Computed values

| crystal | space group | case | theory | remark | result |
|---|---|---|---|---|---|
| F on O's site in amorphous InGaZnO4 | - | at an O site originally bonded to In at 2.05 Å, In at 2.06 Å, In at 2.12 Å, Fermi level at the conduction band minimum, against ½F2 and ½O2 | DFT (r2SCAN) | a learned potential made the glass; not checked against measurements; one site in one model; in a larger cell the conduction band may take its electrons; includes a lasting rearrangement of the glass | formation energy (charge -1) 1.34 eV |
| α-cristobalite SiO2(101) slab bearing 4.9 single silanols (≡Si-OH) per square nanometer of surface | - | band of the Si-O stretch of O bonded to Mo and Si (mixed with the Mo-O stretch of O bonded to Mo and Si; one mode per cell) at the reacting site after the step O-MoCl4* + BEt3 → O-MoEtCl3* + BEt2Cl (earlier: MoCl5 binds at O-H and loses Cl as HCl), 1.6 nm² supercell | r2SCAN+rVV10 | such values missed their lab check in r2SCAN+rVV10; the product may have lower forms | harmonic wavenumber 1002 cm-1; harmonic wavenumber with D in place of H 1006 cm-1 |
| Mo(110) (clean surface) | - | surface Mo atom (bonded to 10 Mo, and to C, O and S of the adsorbate; 0.1 Å above the adsorbate-free surface's top heavy atom) beside intact adsorbed COS, coverage 0.89 × 10¹⁴ cm⁻² | r2SCAN+rVV10 | partly dissociated, with a bond stretched by over 18%; at best metastable, as a reacted form is lower | shortest bond length Mo-Mo 2.70 Å; longest bond length Mo-Mo 3.16 Å; bond length Mo-C (to the adsorbate) 2.18 Å; bond length Mo-O (to the adsorbate) 2.28 Å; bond length Mo-S (to the adsorbate) 2.50 Å |
| wurtzite GaN | - | lithium-oxygen pair (Li_Ga–O_N), charge 0, spin 1/2, about Cs symmetry, nucleus: Ga with 4 N at 1.93 to 1.95 Å, 1.94 Å from the atom with the most spin | r2SCAN on HSE06 geometries | the isotropic part lacks core polarization; in a test radical the isotropic part was over 25% off the all-electron value | isotropic ⁶⁹Ga hyperfine coupling a -97.8 MHz; axial ⁶⁹Ga hyperfine coupling b (A∥ = a + 2b) -0.98 MHz |
| HfO2 | Pca21 | C on O's site next to Ta on Hf's site, charge -3, at a 4-fold site of O, C1 symmetry, local vibrational mode: the only one, mainly a stretch of Ta-C | HSE06 at r2SCAN's lattice | its lab check passed, but had no case like this | harmonic wavenumber 877 cm-1 |
| amorphous Ga-Zn-O with Ga:Zn = 2:1 | - | O atom (bonded to 3 Ga; 3.40 Å from the defect) at interstitial H (charge -1; as H on metal; nearest metals Ga at 1.5 Å, Zn at 2.2 Å, Ga at 2.7 Å, Ga at 3.2 Å and Zn at 3.7 Å) | LAK on r2SCAN geometries | such values missed their lab check; a learned potential made the glass; usually not the lowest form at this charge | quadrupole coupling C_Q of ¹⁷O 3.80 MHz |
| Ir(111) (clean surface) | - | Ti atom (in Cl3Ti; bonded to 3 Cl, and to 3 Ir of the surface) of the adsorbed product of the step TiCl4 → TiCl3* + Cl*, coverage 0.98 × 10¹⁴ cm⁻² | RPBE ΔSCF on r2SCAN+rVV10 geometries | not checked against measurements; the product may have lower forms; less sure for a transition metal in a compound | core-level Ti 2p3/2 binding-energy shift (relative to Ti bonded to 4 Cl in gaseous TiCl4, after adding the adsorbate-free surface's work function) -4.16 eV |
| cubic GaP | - | nickel-on-gallium substitution (Ni_Ga), total magnetic moment 2 μB for q = -1 and 1 μB for q = -2 | DFT (r2SCAN) | such barriers missed their lab check, and real ones can be far lower | Marcus capture barrier (electron capture at charge -1) 0.21 eV; Marcus capture barrier (hole capture at charge -2) 2.16 eV |
| 3C-SiC | F-43m | zinc-on-silicon substitution (Zn_Si), 3C polytype, charge +1, spin 3/2, about Td symmetry, nucleus: Si with 4 C at 1.87 to 1.89 Å, 1.87 Å from the atom with the most spin, mean of 12 alike | r2SCAN on HSE06 geometries | - | net spin on the atom (in its Voronoi cell) 0.005 electrons |
| cubic diamond (C) | - | boron-magnesium pair (B_C–Mg_C), charge +1, spin 1, about C3v symmetry, nucleus: C with 4 C at 1.53 to 1.55 Å, 2.34 Å from the atom with the most spin, mean of 3 alike | DD-PBE0 on HSE06 geometries | - | isotropic ¹³C hyperfine coupling a 11.2 MHz; axial ¹³C hyperfine coupling b (A∥ = a + 2b) 2.43 MHz; net spin on the atom (in its Voronoi cell) 0.034 electrons |
| RuCp2 adsorbed on Pt(111), with a quarter layer of O in fcc hollows (2×2) | - | molecularly adsorbed at 0.94 per nm² | vdW-DF2 | partly dissociated, with a bond stretched by over 18%; a bond of the surface opens | shortest bond from adsorbate C to surface Pt 2.14 Å |
| an O vacancy with added 2 H near the interface of amorphous HfO2 on monolayer WS2 | - | 1.1 Å into the amorphous HfO2 from interface 1 | TASK | one site in one model; a metastable level in HSE06; the same calculation in HSE06 missed its lab check | transition level above valence band of monolayer WS2 (+1/0) 0.95 eV |
| gas-phase conversion of RuOF4 to RuO(SiHCl2)F3 via silylation by SiH2Cl2 with release of HF | - | - | transition-state theory with Eckart tunneling on r2SCAN-D4//ωB97X-D3(BJ) | not checked against measurements | log10 of the rate constant in cm³ molecule⁻¹ s⁻¹ (100 °C, high-pressure limit) -29.5; log10 of the rate constant in cm³ molecule⁻¹ s⁻¹ (200 °C, high-pressure limit) -26.4; log10 of the rate constant in cm³ molecule⁻¹ s⁻¹ (300 °C, high-pressure limit) -24.3; log10 of the rate constant in cm³ molecule⁻¹ s⁻¹ (400 °C, high-pressure limit) -22.8 |
| amorphous oxide with a metal composition of In:Ga:Zn = 1:3:2 | - | Ga atom (bonded to 4 O; 3.56 Å from the defect) at an O vacancy holding one H (charge -1; as H on metal; the missing O was bonded to 2 Ga and 1 Zn; nearest metals Ga at 1.5 Å, Ga at 1.7 Å, Zn at 2.3 Å, Ga at 3.2 Å and Ga at 3.3 Å) | HSE06 on r2SCAN geometries | such values missed their lab check; a learned potential made the glass; metals trap two of the electrons, and in HSE06 such forms are almost never as stable as charge +1 | quadrupole coupling C_Q of ⁷¹Ga -8.4 MHz |
| β-Si3N4 | - | aluminum-silicon pair (Al_Si–Si_N), N site, CN = 3 (Si), d_avg = 1.73 Å, M = 1 μB (q = +3), 0 μB (q = +2), metastable at q = +2 | hybrid DFT (HSE06) | one charge is never the lowest (negative U) | mass-weighted displacement ΔQ between the charge states (+3/+2) 1.95 amu^½ Å; largest displacement of an atom between the charge states (+3/+2) 0.26 Å |
| reaction Si2H6* → 2 SiH3* on Si-terminated C54-TiSi2(111) precovered with 5.9 I per nm² | - | 1.36 nm² surface supercell | harmonic transition-state theory on optB88-vdW//rev-vdW-DF2 | the same calculation in rev-vdW-DF2 missed its lab check on clean surfaces' barriers; the layer has a lower arrangement that the search missed; the saddle has no imaginary mode on a rigid slab; the surface itself rearranges; the layer rearranges into a higher form than its reference, and a lower one may exist | log10 of the forward rate constant in s⁻¹ (200 °C) -6.0; log10 of the forward rate constant in s⁻¹ (300 °C) -3.3; log10 of the forward rate constant in s⁻¹ (400 °C) -1.4; log10 of the reaction probability per collision from the gas (300 °C, if the layer doesn't block it) -14.3 |